Simulation summary

wurtzite zinc oxide in P6₃mc, hexagonal by DFT-HSE06 -> radial distance R of the 3 nearest Zn atoms from O 1.98 Å, longitudinal force constant Φ_L(O–Zn) for the 3 Zn atoms nearest to O 5.6 eV/Å², O–Zn distance (4th nearest Zn atom) 1.99 Å, bond-stretching force constant k between O and its 4th closest Zn atom 5.2 eV/Å²